How well do first-principles methods describe CaPdF4 (I4/mcm)?

### Density
| source | value | notes |
|---|---|---|
| DFT-PBEsol | 4.623 g/cm³ | calculated |
| hybrid DFT (HSE06) | 4.51 g/cm³ | calculated |
| DFT (r2SCAN) | 4.59 g/cm³ | calculated |
| r2SCAN+rVV10 | 4.66 g/cm³ | calculated |
| PBE0 | 4.52 g/cm³ | calculated |
| expt. | 4.59 g/cm³ | KBrF4 type, pycnometry |

### Lattice constant a
| source | value | notes |
|---|---|---|
| DFT-PBEsol | 5.529 Å | calculated |
| DFT (r2SCAN) | 5.529 Å | calculated |
| expt. | 5.521 Å | KBrF4 type |

### Lattice constant c
| source | value | notes |
|---|---|---|
| DFT (r2SCAN) | 10.53 Å | calculated |
| DFT-PBEsol | 10.46 Å | calculated |
| expt. | 10.57 Å | KBrF4 type |